Simulation summary

## NbHfSr2O6 (P2_1/c)
r²SCAN+rVV10 results
net magnetic moment: 0.00 μB per atom

## Al2Ga2Au3CuTe8 (P-4), temperature: 900, bands: hse06, carriers: holes, doping: 19
phonons at Γ and the response to a field (r²SCAN) results
static permittivity, as AMSET was given it: 15.3
polar phonon's effective energy: 13 meV

## Sr4Hf2Ta9Fe10Sb11S4 (I-4m2)
r2SCAN results
volume: 19.6 Å³ per atom

## Hg2PoTe (P2/m)
HSE06 with spin-orbit coupling results
band gap by HSE06 with spin-orbit coupling: 0.04 eV
inversion energy by HSE06 (negative if inverted): 0.28 eV
topological band gap by HSE06: 0.00 eV

## Al2MgSiN4 (Cmc2_1)
r2SCAN results
bulk modulus: 199 GPa

## HgMgO2 (R-3m)
an independent-particle absorption spectrum (r²SCAN, shifted to HSE06's gap) results
theoretical height of the onset of absorption above the band gap: 0.72 eV
birefringence at 589 nm: 0.409
refractive index at 589 nm: 2.32

## Cu2Mg2Ca3As4 (0001) surface (P-3m1)
r2SCAN results
ionization potential: 2.53 eV

## Zr4Ba4RbN8F (P4/nmm)
HSE06 results
theoretical least direct gap: 0.48 eV

## CuHg2CdGaTe5 (C2221), (051) surface
r²SCAN+rVV10 results
surface energy: 0.37 J/m²

## GaHf5N8 (F-43m)
PBEsol results
bulk modulus: 211 GPa

## Ni4ZnAl2Ge (I4/mmm), spin-orbit: if heavy
phonons alone in r²SCAN, at 300 K results
phonon-limited resistivity at 300 K: 9.92 μΩ cm
mean free path of electrons at 300 K in r2SCAN, with any correction for spin-orbit coupling: 10.7 nm

## VBO4 (I-4), temperature: 300
Boltzmann equation in r²SCAN+U results
mean width of the phonons, as a share of their frequency, at 300 K by the Boltzmann equation in r2SCAN+U: 9.33 %

## InCu6B6Se6 (P-1)
r2SCAN results
net magnetic moment: 0.00 μB per atom

## A15 Mo3Pt (Pm-3n)
r²SCAN, from the optical spectrum results
plasma energy of the free electrons: 4.78 eV

## Tl2SnTeS2 (Pnma), (001) surface
r²SCAN+rVV10 results
ionization potential: 4.86 eV

## Bi3Sr (Pm-3m)
r²SCAN+rVV10 results
volume: 31.6 Å³ per atom